Compound & Symmetry & expt. & Theory & Result \\
\hline
Li2Si4O9 & #2 & - & DFT-HSE06 & theoretical smallest direct gap 7.11 eV \\
CuMgBeAlS4 & #7 & - & r2SCANh & theoretical smallest direct gap 4.10 eV; volumetric mass density 2.86 g/cc; formation energy ΔEcp relative to the most competing phases 28 meV per atom \\
Ba4Al6O12(O2) & #42 & - & DFT-HSE06 & theoretical smallest direct gap 4.36 eV \\
SiS2 & P42/nmc & SiS2 (orthorhombic, Ibam): density = 2.02 g/cm³ & HSE06+D3 & theoretical smallest direct gap 2.89 eV; volumetric mass density 2.55 g/cc; formation energy ΔEcp relative to the most competing phases 45 meV per atom \\
K3Bi2V3O12 & #15 & - & DFT-HSE06 & theoretical smallest direct gap 4.17 eV; theoretical electronic band gap Eg with SOC included 3.81 eV \\
Pb2SeI2 & #166 & - & HSE06+D3 & theoretical smallest direct gap 1.75 eV; theoretical electronic band gap Eg with SOC included 1.04 eV; volumetric mass density 7.12 g/cc; formation energy ΔEcp relative to the most competing phases 9 meV per atom \\
SrCa2ONF & #62 & - & DFT-HSE06 & theoretical smallest direct gap 3.34 eV; theoretical electronic band gap Eg with SOC included 3.34 eV; volumetric mass density 3.77 g/cc; formation energy ΔEcp relative to the most competing phases 43 meV per atom \\
OsBeSi & #107 & - & DFT-HSE06 & theoretical smallest direct gap 2.37 eV; theoretical electronic band gap Eg with SOC included 1.17 eV \\